Simulation summary

ML SnTe (structure type: SnS), uniaxial strain ε = +4% (armchair), other in-plane axis fixed, optimized from a polar initial guess
functional: DFT-PBEsol
remark: not checked against measurements
armchair lattice constant: 4.652 Å
lattice parameter in the zigzag direction: 4.473 Å
vertical centre-to-centre distance between the highest and lowest atoms: 3.08 Å
polar shift of the metal sublattice along the armchair direction: 0.198 Å
2D in-plane polarisation: 199 pC/m
effective charge per metal atom averaged over the polar displacement: 6.5 e

ML GeS (structure type: SnS), +4% zigzag strain, transverse lattice parameter fixed, optimized from a polar starting geometry
functional: DFT (r2SCAN)
remark: not checked against measurements
armchair lattice constant: 4.690 Å
lattice parameter in the zigzag direction: 3.677 Å
vertical centre-to-centre distance between the highest and lowest atoms: 2.58 Å
polar shift of the metal sublattice along the armchair direction: 0.759 Å
2D in-plane polarisation: 518 pC/m
effective charge per metal atom averaged over the polar displacement: 3.7 e